According to HSE06, Mo3S6Te2W (Imm2) has a calculated minimum vertical band gap of 0.980 eV.
At the HSEsol level, Hf3O8Sn (Amm2) shows a calculated minimum vertical band gap of 4.356 eV.